HSE06 gives Cs2Al2Sb2O7 [#164] a computed least direct gap of 4.82 eV.

HSE06 gives ThClF3 [#62] a computed least direct gap of 6.17 eV.

r2SCAN+rVV10 predicts that Ca2ZnSi2O7 [#113] has a computed least direct gap of 4.94 eV.

r2SCAN gives CsKTl2Cl4 (cesium potassium thallium chloride) [#107] a computed least direct gap of 2.88 eV.